First-principles data

At the r²SCAN+rVV10 level, a short-circuited TiN(111)/Hf0.5Zr0.5O2(001)/TiN(111) capacitor with a polar Pca2_1 film and Ti-terminated electrodes (8 cation planes thick, ordered alloy, rock-salt TiN strained to fit the film, abrupt single-domain model, polarization counted from cubic fluorite, with Nb in place of all the outermost cations and 1/2 O added for each outermost cation at its top interface, polarized toward the top interface, planes counted from the interface that the polarization points away from) (remark: not checked against measurements) shows an out-of-plane polar cation-anion offset in cation plane 8 of 0.18 Å.